Calculated properties

PbIn2O4 (Ama2) was studied in MACE-MPA-0 (machine-learned potential), where its cell volume per atom equals 19.5 A^3/atom. Within GGA-PBE, Al₂LuLaO₆ (I4̄2m, No. 121) (at 1.5 GPa) is found to have a cell volume per atom of 10.6 A^3/atom. Within PBE+D3(BJ), Al4PAs3 (Pm) (on the lattice of Ga4PAs3) is found to have a calculated E_gap of 1.67 eV. Within LDA, GaIn₅As₆ (P3m1, No. 156) is found to have an E_form of -0.21 eV/atom. Within LDA, CoCd₂MgO₄ (P3m1, No. 156) (remark: not the ground state; doubtful) is found to have a near-Fermi-level density of states (DOS, window half-width ≈ 0.2 eV) of 0.481 states/eV per atom and a spin polarization around the Fermi energy of -93.39 %. Within SevenNet-0 (machine-learned potential), LiHF₂ (R3̄m, No. 166) is found to have a cell volume per atom of 8.9 A^3/atom. Within LDA, Al₂GaBN₄ (Cm, No. 8) (remark: doubtful: it includes the strain energy of another functional's geometry) is found to have an E_form of -1.03 eV/atom. Pb3HfNb2O9 (Cmmm) (+1% biaxial strain in the (100) plane) was studied in PET-MAD-S 1.6 (machine-learned potential), where its strain energy equals 2.589 meV per atom and its average of the two in-plane principal stresses (tension taken as positive) equals 2.950 GPa. tetragonal perovskite TiPbO₃ (at 4 GPa) was studied in r²SCAN (remark: doubtful), where its electron effective mass m* equals 0.78 m_0. An isolated sheet of MoTe₂ (+4.5% uniaxial strain in its plane, at right angles to a shortest lattice vector) was studied in r²SCAN, where its strain energy equals 17.39 meV per atom and its σ_2D (uniaxial, tensile positive) equals 3.260 N/m. Within r2SCAN+rVV10, Pb2SnHfO6 (P4mm) is found to have a calculated lowest direct bandgap of 2.934 eV. SbGaNAs (P3m1, No. 156) was studied in GGA-PBE, where its near-Fermi-level density of states (DOS, window half-width ≈ 0.2 eV) equals 0.300 states/eV per atom. Within LDA, SiGe (P-6m2) is found to have a shear modulus (VRH average) of 61.42 GPa, a polycrystalline Young's modulus (Hill) of 148.7 GPa, a c11 of 178.8 GPa, a c12 of 46.47 GPa and a c13 of 29.27 GPa. HfGeZr2O8 (P1) (+1.5% uniaxial strain along [100]) was studied in WC, where its calculated lowest direct bandgap equals 3.771 eV. Within MACE-MPA-0 (machine-learned potential), Zr₃Hf₄N₇ (R3̄m, No. 166) is found to have a shear modulus (VRH average) of 128.4 GPa, a polycrystalline Young's modulus (Hill) of 331.6 GPa, a c11 of 430.5 GPa, a c12 of 172.7 GPa, a c13 of 193.7 GPa and a c33 of 396.7 GPa. Rb3TiF7 (P4/mbm) was studied in GGA-PBE, where its E_form equals -3.15 eV/atom.